Calculated properties

1. gaseous SO3⁻, doublet, anion of: sulfur trioxide: ωB97X-D3(BJ) central atom–ligand distance d(S–O) 1.475 angstrom, O-S-O bond angle 114 deg